DFT results

According to TPSS, Co2Pt2NiAl in P4mm has a near-Fermi-level density of states (DOS, window half-width ≈ 0.2 eV) of 0.964 states/eV per atom, a spin polarization near the Fermi level of -46.86 % and a largest local magnetic moment (spin contribution) of 1.903 Bohr magnetons.

According to HISS, cubic MgScPdSn in #216 has a near-Fermi-level density of states (DOS, window half-width ≈ 0.2 eV) of 0.353 states/eV per atom.

According to r²SCAN-L, Ta3ZrW2 in P4/mmm (on the lattice of Ta3NbW2) has a near-Fermi-level density of states (DOS, window half-width ≈ 0.2 eV) of 0.982 states/eV per atom.

At the HSE06 level, tetragonal Mg3Cu2In in #123 (+1.5% isotropic strain within the (001) plane) shows a near-Fermi-level density of states (DOS, window half-width ≈ 0.2 eV) of 0.281 states/eV per atom.

According to LDA, TaSiP in P4/nmm (on the lattice of TaSiAs) has a near-Fermi-level density of states (DOS, window half-width ≈ 0.2 eV) of 0.250 states/eV per atom.

According to PBEsol, orthorhombic Mo2CoB2 in #71 has a near-Fermi-level density of states (DOS, window half-width ≈ 0.2 eV) of 0.527 states/eV per atom, a polarization-averaged intraband plasma energy of 4.101 eV and a ⟨ρλ⟩ (orientational average) of 10.89 10⁻¹⁶ Ω m².

At the r2SCAN level, trigonal LaGaSi2 in #164 (constrained to the LaAlSi2 lattice) shows a near-Fermi-level density of states (DOS, window half-width ≈ 0.2 eV) of 0.377 states/eV per atom.

According to PBEsol, orthorhombic RbPtH2 in #63 (remark: doubtful: the k-mesh, or the interpolation on it, may be too coarse) has a near-Fermi-level density of states (DOS, window half-width ≈ 0.2 eV) of 0.153 states/eV per atom.

At the HSE06 level, tetragonal La2CuGeAl6 in #99 shows a near-Fermi-level density of states (DOS, window half-width ≈ 0.2 eV) of 0.372 states/eV per atom.

According to HSE06, tetragonal CuAl in #131 (constrained to the AgAl lattice) has a near-Fermi-level density of states (DOS, window half-width ≈ 0.2 eV) of 0.270 states/eV per atom.

At the r2SCAN level, cubic MnIrPtAl in #216 shows a near-Fermi-level density of states (DOS, window half-width ≈ 0.2 eV) of 0.310 states/eV per atom, an average electron speed at the Fermi level of 5.921 10⁵ m/s and a largest local magnetic moment (spin contribution) of 3.994 Bohr magnetons.

According to LDA, HfIr2Zn in P4/mmm has a near-Fermi-level density of states (DOS, window half-width ≈ 0.2 eV) of 0.191 states/eV per atom and an average electron speed at the Fermi level of 6.109 10⁵ m/s.